First-principles data

Mg2CdZnSeS3 (Cm, no. 8); r2SCAN; enthalpy of formation -1.2 eV/atom
Ag2AlBS4 (I-4); evGW0@PBEsol; calculated minimum direct band gap 3.269 eV
intermetallic TiMo2Ni9 (Fmmm, no. 69); PBEsol; Debye temperature ΘD from the average sound velocity 501.6 K
La2O2Se (P-3m1), at 0.5 GPa; HSE06; calculated band-gap energy 3.4 eV
intermetallic TiPtCoAl (F-43m, no. 216); SCAN (remark: not the ground state); mean atomic volume 14 Å³ per atom
intermetallic Pd4CuIn (P3m1, no. 156); SevenNet-0 (machine-learned potential); lowest ω_opt(Γ) (< 0 if imaginary) 45.17 cm⁻¹
calcium copper zinc oxide Ca2CuZnO4 (P4/mmm, no. 123); PBEsol; N(E) within ~0.2 eV of EF 0.088 states/eV per atom
InAl2N3 (Imm2); PET-OMat-S (machine-learned potential); isotropic average of the lattice thermal conductivity tensor at 300 K 73.20 W/mK; mean κ_lat of the monoisotopic crystal at T = 300 K 73.57 W/mK
La2Ru2GeSi (P4mm, no. 99); r²SCAN+SOC; mean atomic volume 22 Å³ per atom
3R-indium monoselenide, +2.4% (0001) biaxial strain; r²SCAN+D3(BJ); lowest ω_opt(Γ) (< 0 if imaginary) 40.92 cm⁻¹
AlGa3P3As (Pm, no. 6); WC; calculated minimum direct band gap 1.179 eV
tantalum hafnium vanadium nitride TaHfV2N4 (Pmm2, no. 25); PBEsol; compression modulus 317 GPa
lead metastannate (R-3c, no. 167); LDA (remark: doubtful: it includes the strain energy of another functional's geometry); enthalpy of formation -1.8 eV/atom
Sc2MoGa3 (R-3m); HSE06; elastic stiffness c33 250.9 GPa; elastic stiffness c44 83.97 GPa; highest Gamma-point phonon wavenumber of the calculated cell 323.5 cm⁻¹; ν (Hill average) 0.248; longitudinal acoustic velocity (polycrystalline average) 5.859 km/s; aggregate shear-wave velocity VS 3.392 km/s
TaNb2MoP4 (Pmm2); r2SCAN; enthalpy of formation -1.0 eV/atom
In3GaP3Sb (R3m, no. 160), uniaxial [1-100] strain of +3%, laterally clamped; PBEsol; lowest ω_opt(Γ) (< 0 if imaginary) 38.10 cm⁻¹